crystal, system, functional, remark, theoretical centroid of the second-lowest majority-spin W-d-derived gap state relative to E_VBM [eV], theoretical bottom of the second-lowest majority-spin W d level in the gap (above the valence band edge) [eV], theoretical top of the second-lowest majority-spin W d level in the gap (above the valence band edge) [eV], fractional occupation of the second-lowest majority-channel W d level in the gap [%], share on W of the second-lowest majority-spin W d level in the gap [%]
"W-doped MgZnO2 (Pmc2₁), 6.25% W_Zn, 1.3×10²¹ cm⁻³", "ordered alloy, periodic array of neutral dopants, at the undoped r2SCAN lattice, site symmetry 1, no spin-orbit coupling", HSE06 on r2SCAN geometries, "not checked against measurements; another form is close in energy, and other methods may prefer it", 2.44, 2.42, 2.48, 100, 31